ZnGa3N4 (P-43m) by MS2 (remark: doubtful: it includes the strain energy of another functional's geometry) → energy of mixing ΔE_mix (reference states: ZnN and GaN, both in space group F-43m) 32.38 meV per atom